{"compound": "the gas-phase reaction Si(CH3)3(N(CH3)2) + Si(OCH3)(OSiH3)3 → Si(CH3)3(OCH3) + Si(OSiH3)3(N(CH3)2)", "system": "second reactant: a molecular model of a methoxy group; surface modeled: silica", "method": "PBE0-D3(BJ)//ωB97X-D3(BJ)", "remark": "not checked against measurements", "enthalpy change from reactants to products at 298 K [kJ mol⁻¹]": -6.7}
{"compound": "gas-phase abstraction reaction of NbI₅ with CH₃ to give NbI₄ and CH₃I", "method": "PBE0-D3(BJ)//ωB97X-D3(BJ)", "remark": "the same calculation in ωB97M-V missed its lab check on transition metals' reaction enthalpies", "enthalpy change from reactants to products at 298 K [kJ mol⁻¹]": -104.8}
{"compound": "the gas-phase silylation GeCl4 + Si2H6 → GeCl3SiH3 + SiH3Cl", "method": "ωB97M-V//ωB97X-D3(BJ)", "remark": "not checked against measurements", "enthalpy change from reactants to products at 298 K [kJ mol⁻¹]": -56.6, "ΔG_rxn (100 °C, 1 bar) [kJ mol⁻¹]": -62.6, "ΔG_rxn (200 °C, 1 bar) [kJ mol⁻¹]": -63.6, "ΔG_rxn (300 °C, 1 bar) [kJ mol⁻¹]": -64.4, "ΔG_rxn (400 °C, 1 bar) [kJ mol⁻¹]": -65.1}
{"compound": "gas-phase reaction vtms → Si(CH2)(CH3)(CHCH2) + CH4", "system": "vtms: vinyltrimethylsilane, SiC5H12", "method": "r²SCAN-D4//PBE0-D3(BJ)", "remark": "not checked against measurements", "molar enthalpy of reaction at 298 K [kJ mol⁻¹]": 199.6}
{"compound": "gas-phase abstraction reaction of In(CH₃)₃ with OH to give In(CH₂)(CH₃)₂ and H₂O", "method": "PBE0-D3(BJ)//ωB97X-D3(BJ)", "enthalpy change from reactants to products at 298 K [kJ mol⁻¹]": -70.9}
{"compound": "gas-phase abstraction reaction of TaF₅ with SiH₃ to give TaF₄ and SiH₃F", "method": "ωB97M-V//ωB97X-D3(BJ)", "remark": "this method missed its lab check on transition metals' reaction enthalpies; strong spin-orbit coupling is left out", "enthalpy change from reactants to products at 298 K [kJ mol⁻¹]": -56.9, "ΔG_rxn (100 °C, 1 bar) [kJ mol⁻¹]": -61.5, "ΔG_rxn (200 °C, 1 bar) [kJ mol⁻¹]": -62.7, "ΔG_rxn (300 °C, 1 bar) [kJ mol⁻¹]": -63.8, "ΔG_rxn (400 °C, 1 bar) [kJ mol⁻¹]": -64.9}
{"compound": "homogeneous gas-phase silylation step PtCl₂(CO)₂ + Si₂H₆ → Pt(SiH₃)Cl(CO)₂ + SiH₃Cl", "method": "ωB97M-V//ωB97X-D3(BJ)", "remark": "not checked against measurements", "enthalpy change from reactants to products at 298 K [kJ mol⁻¹]": -121.3, "ΔG_rxn (100 °C, 1 bar) [kJ mol⁻¹]": -124.8, "ΔG_rxn (200 °C, 1 bar) [kJ mol⁻¹]": -125.4, "ΔG_rxn (300 °C, 1 bar) [kJ mol⁻¹]": -125.8, "ΔG_rxn (400 °C, 1 bar) [kJ mol⁻¹]": -126.2}
{"compound": "gas-phase reaction AlH(CH3)Cl → Al(CH3)Cl + H", "method": "ωB97M-V//PBE0-D3(BJ)", "remark": "not checked against measurements", "molar enthalpy of reaction at 298 K [kJ mol⁻¹]": 357.7}
{"compound": "the gas-phase reaction SiI4 + H2O → SiI3(OH) + HI", "method": "r²SCAN-D4//PBE0-D3(BJ)", "reaction enthalpy change, ΔH_rxn (298 K) [kJ mol⁻¹]": -26.8}
{"compound": "the gas-phase reaction Ir(acac)3 → Ir(acac)2(CH3) + CH3C(O)CHCO", "system": "acac: acetylacetonate", "method": "ωB97M-V//PBE0-D3(BJ)", "remark": "not checked against measurements", "molar enthalpy of reaction at 298 K [kJ mol⁻¹]": 223.3}
{"compound": "gas-phase reaction Al(CH3CH(CH2)CH3)2(MeCp) → Al(CH3CH(CH2)CH3)(MeCp) + CH3CH(CH2)CH3", "method": "r²SCAN-D4//PBE0-D3(BJ)", "remark": "not checked against measurements", "molar enthalpy of reaction at 298 K [kJ mol⁻¹]": 278.9}
{"compound": "gas-phase reaction N2H4 → 2 NH2", "method": "optB88-vdW//PBE0-D3(BJ)", "remark": "not checked against measurements", "molar enthalpy of reaction at 298 K [kJ mol⁻¹]": 272.8}